First-principles data

BeO2Zn [Pna2_1]; r2SCAN+rVV10; energy of formation -2.3 eV/atom
Sr8Cu7ZnF32 [Immm]; r2SCAN+U; volume 14 Å³/atom
S28Si4SnY12 [P1]; r2SCAN+rVV10; energy of formation -1.9 eV/atom
Ba8O24Ti7Zr [I4mm]; HSE06; energy of formation -3.2 eV/atom
As2BaO8Zn2 [P2_1/c]; r2SCAN+rVV10; net moment 0.0 μB/atom
Hf3O8Sr2 [C2/m]; HSE06; theoretical least direct gap 6.15 eV
La5P12Ru19 [P-62m], (10-10) surface; r²SCAN; adsorption energy of H by r2SCAN -0.99 eV
Mo3Si4Y2 [P2_1/c], (30-2) surface; r²SCAN; work function 3.7 eV
Be2SeS [P-4m2]; r2SCANh; net moment 0.0 μB/atom
Ca4Ge7O28SnZr4 [P1]; r²SCAN; bulk modulus 122 GPa
Cd2In2O5 [R3m]; an optimally tuned hybrid (PBE-based); tuned share of exact exchange at short range 24.4 %; spread of the Wannier function that it's tuned on 1.12 Å²
Ni8Si2As [C2/m]; r2SCAN+rVV10; shear modulus 57 GPa; Young's modulus 155 GPa
Eu2H3I [P-3m1]; r2SCAN+rVV10; elongation of the equilibrium shape 1.04; flatness of the equilibrium shape 1; mean surface energy of the equilibrium shape 0.58 J/m²; formation energy of a 5 nm particle -0.948 eV per atom; sphericity of the equilibrium shape 0.904
AgKSn [I4/mmm]; r2SCAN+rVV10; shear modulus 14 GPa; Young's modulus 35 GPa
GeNi2Sc6 [Immm], (211) surface, ISPIN = 1; r²SCAN; surface energy 1.4 J/m2
CoLa4LiO8 [Cmmm]; HSE06; theoretical least direct gap 3.75 eV
Ba3In2O5Te [P4/mmm]; r²SCAN; energy of formation -2.3 eV/atom
Na8Si7O18 [R-3m]; r2SCAN+rVV10; energy of formation -2.7 eV/atom
C3GaTi2Zr2 [P6_3/mmc], compare: mixture; RPBE; volume in RPBE 13.91 Å³ per atom; formation energy in RPBE -0.759 eV per atom
Ce3Bi2S [Immm]; r²SCAN; volume 32 Å³/atom
GaSiS [R-3m]; HSE06; theoretical least direct gap 1.85 eV; theoretical band gap with spin-orbit coupling 1.83 eV; density 3.11 g/cm³; energy above competing phases 24 meV/atom
In3PSeTe2 [Pmn2_1]; r2SCAN+rVV10; volume 31 Å³/atom
Be8Ge4MoP16Si3 [I-4]; r²SCAN (remark: the magnetic order is undecided); largest atomic moment 1.14 μB; magnetisation 0.04 T; lead of parallel spins over the best other order -6 meV per magnetic atom
trigonal magnesium arsenide; r2SCAN+rVV10; energy of formation -0.8 eV/atom; vs expt.: Mg3As2 (cubic, Ia-3): formation enthalpy -421 kJ/mol